Simulation summary

CV2 (space group #164), Ag dopant on a vanadium site, 1 out of 18 by HSE06 → density of states within about 0.4 eV of the Fermi level 0.305 states/eV per atom
Hf5TiC2N4 (space group #12), Zr dopant on a Hf site (site 2 of 3), 10% Zr doping by PBEsol → density of states within about 0.4 eV of the Fermi level 0.278 states/eV per atom
AuInBi (space group #156) by HSE12s → density of states within about 0.4 eV of the Fermi level 0.355 states/eV per atom
rhombohedral Mn5Al8, Mg dopant on a Mn site (next to 6 Al and 6 Mn), 1 out of 10 by HISS → density of states within about 0.4 eV of the Fermi level 0.350 states/eV per atom, spin polarisation near the Fermi level -24.73 %, largest spin moment on one atom 3.896 μB
TiPdGe (space group #189) by vdW-DF-cx → density of states within about 0.4 eV of the Fermi level 0.635 states/eV per atom
NbW2AlN4 (space group #6), neutral vacancy on the N sublattice (site 1 of 4), 32 atoms/cell by r2SCAN+SOC (remark: doubtful: the average over energy may be far from the value at the Fermi level itself, and can even change the other way) → density of states within about 0.4 eV of the Fermi level 0.363 states/eV per atom
LaYPS (space group R3m), Se substituting for S, 1 in 7 by HISS → density of states within about 0.4 eV of the Fermi level 0.293 states/eV per atom
RuPt4Pd3 (space group #139), neutral C interstitial, 32 atoms/cell by HSEsol → density of states within about 0.4 eV of the Fermi level 0.968 states/eV per atom
Pt4SSe5Te2 (space group P3m1), Cl substituting for Se (site 1 of 5), 1 in 15 by rVV10 → density of states within about 0.4 eV of the Fermi level 0.366 states/eV per atom
AgInGa2 (space group #123), neutral In antisite on the Ag site, 32 atoms/cell by LDA → density of states within about 0.4 eV of the Fermi level 0.367 states/eV per atom
A15 Nb3Ir, Lu dopant on an Ir site, 25% Lu doping by LDA → density of states within about 0.4 eV of the Fermi level 0.906 states/eV per atom
Ca2ScPd4Ge3 (space group #115), neutral Ge antisite on the Pd site (site 1 of 3), 30 atoms/cell by r2SCAN → density of states within about 0.4 eV of the Fermi level 0.508 states/eV per atom